{"formula": "Ag3AuCd", "sg": "P21/m", "xc": "r²SCAN", "crystal density [g cm⁻³]": 11.80, "energy above the lowest-energy combination of other phases [meV per atom]": 13, "cohesive energy (E_coh) [eV/atom]": 2.71, "N(E_F) [per eV per atom]": 0.26}
{"formula": "Ca2LaZn", "sg": "C2/m", "xc": "r2SCAN+rVV10", "crystal density [g cm⁻³]": 3.57, "energy above the lowest-energy combination of other phases [meV per atom]": 74, "cohesive energy (E_coh) [eV/atom]": 2.67, "N(E_F) [per eV per atom]": 0.69}
{"formula": "Mn5Ge3", "sg": "P63/mcm", "xc": "r2SCAN+rVV10", "crystal density [g cm⁻³]": 7.41, "energy above the lowest-energy combination of other phases [meV per atom]": -36, "cohesive energy (E_coh) [eV/atom]": 3.91, "N(E_F) [per eV per atom]": 0.40}
{"formula": "Ag2HgSiO4", "sg": "P212121", "case": "no spin", "xc": "r²SCAN", "crystal density [g cm⁻³]": 7.41, "cohesive energy (E_coh) [eV/atom]": 4.01}
{"formula": "Na2Zn11Mo12O48", "sg": "P1", "xc": "r2SCAN+U", "crystal density [g cm⁻³]": 4.23, "energy above the lowest-energy combination of other phases [meV per atom]": 12}
{"formula": "HeNb10Si6", "sg": "P-62m", "case": "no spin", "xc": "r²SCAN", "crystal density [g cm⁻³]": 6.94, "cohesive energy (E_coh) [eV/atom]": 5.90, "N(E_F) [per eV per atom]": 0.31}
{"formula": "TaTe7S16", "sg": "R-3m", "xc": "HSE06+D3", "crystal density [g cm⁻³]": 4.74, "energy above the lowest-energy combination of other phases [meV per atom]": 157}
{"formula": "Lu2Ni2GaGe3", "sg": "Amm2", "xc": "r²SCAN", "crystal density [g cm⁻³]": 9.27, "energy above the lowest-energy combination of other phases [meV per atom]": 10, "cohesive energy (E_coh) [eV/atom]": 4.72, "N(E_F) [per eV per atom]": 0.31}
{"formula": "Lu2Hf2O7", "sg": "C2/m", "xc": "r²SCAN", "crystal density [g cm⁻³]": 7.92, "energy above the lowest-energy combination of other phases [meV per atom]": 129, "cohesive energy (E_coh) [eV/atom]": 7.47, "experimental value": "Lu2Hf2O7 (defect-fluorite, Fm-3m): density 9.95 g/cm³"}
{"formula": "Sc2CO", "sg": "R-3m", "xc": "r²SCAN", "crystal density [g cm⁻³]": 4.09, "energy above the lowest-energy combination of other phases [meV per atom]": 20, "cohesive energy (E_coh) [eV/atom]": 6.75}
{"formula": "Mg8NiAl15O32", "sg": "R-3m", "xc": "r²SCAN", "crystal density [g cm⁻³]": 3.67, "energy above the lowest-energy combination of other phases [meV per atom]": 4, "cohesive energy (E_coh) [eV/atom]": 6.06}
{"formula": "ZnAl", "sg": "R-3m", "xc": "r²SCAN", "crystal density [g cm⁻³]": 5.03, "energy above the lowest-energy combination of other phases [meV per atom]": 24, "cohesive energy (E_coh) [eV/atom]": 2.51, "N(E_F) [per eV per atom]": 0.29}